First-principles data

Crystal; Case; Theory; Remark; Result
amorphous indium gallium zinc oxide with an atomic ratio of In:Ga:Zn = 1:3:2; "O atom (bonded to 2 Ga and 1 Zn; 2.63 Å from the defect) at an O vacancy with one H 2.1 Å away (charge -1; as H on metal; the missing O was bonded to 1 In, 1 Ga and 1 Zn; the metals nearest to the vacant site are Zn at 1.5 Å, Ga at 1.6 Å, In at 2.4 Å, Ga at 3.1 Å and Zn at 3.3 Å)"; r²SCAN; "not checked against measurements; a learned potential made the glass; the structure isn't a minimum in HSE06; metals trap two of the electrons, and in HSE06 such forms are almost never as stable as charge +1; without the cell's charged background, about 0.2 eV higher per unit of positive charge; with the core hole its sign may differ"; "initial-state O 1s binding-energy shift (relative to its element's mean in the defect-free film) -0.47 eV; initial-state O 1s binding-energy shift (relative to the same atom without the defect) -0.20 eV"
InAlP2 (P-4m2) with S on 6.25% of the P sites (1.4×10²¹ cm⁻³); ordered alloy, periodic array of neutral dopants, at the undoped r2SCAN lattice, no spin-orbit coupling; r²SCAN; not checked against measurements; "shift of the valence band edge on doping (aligned at the host's cores) -0.108 eV; spectral weight kept by the valence band edge 95 %; share of the valence band edge on S 1.9 %; shift of the conduction band edge on doping (aligned at the host's cores) -0.078 eV; spectral weight kept by the conduction band edge 88 %; share of the conduction band edge on S 4.6 %"
GaN(0001) with an overlayer of Al2O3; "Ga atom (bonded to 1 O at 1.91 Å, 2 N at 1.92 to 1.93 Å and 1 F at 1.95 Å; bonded to the added F; 0.6 Å into the GaN from the interface at the Ga face (0001) of GaN) at an N vacancy with added F (charge 0; 0.4 Å into the GaN from the interface at the Ga face (0001) of GaN) in a stack"; HSE06 ΔSCF; "atoms' shifts narrowly missed their lab check; one small model of the interface; the glass has partly ordered"; core-level Ga 2p binding-energy shift (relative to the mean line inside the GaN without the defect) 1.15 eV
cuprite dicopper oxide; copper-site iridium; r2SCAN with HSE06 band edges; such peaks were too low in GaN; emission peak if radiative (electron capture at charge +1) 1.08 eV